DFT results

MoIr2Co (Amm2) by BEEF-vdW → average DOS within approximately ±0.4 eV of the Fermi level 0.748 states/eV per atom, spin polarisation of the electronic states near the Fermi level 2.76 %, largest single-site spin moment (m_max) 0.705 μ_B